DFT (LDA) predicts that ScB5N6 in #156 (remark: doubtful) has a density of states within about 0.4 eV of the Fermi energy of 0.103 states/eV per atom. LAK gives ordered Hf0.5Ti0.5S2 in #119 (at 5 gigapascals) a calculated VBM–CBM gap of 0.00 eV. DFT-PBEsol predicts that HfZr2CN2 in #44 has a maximum distance from Hf to its first-shell neighbors of 2.283 Å. DFT-PBEsol predicts that HfZr2NbO8 in #166 has a density of 7.609 g/cm^3, a mean nearest-neighbour (NN) spacing of 2.162 Å, a unit-cell edge length a of 3.555 Å, a lattice constant c of 34.81 Å and an average distance from the Nb site to its 8 nearest neighbors of 2.150 Å.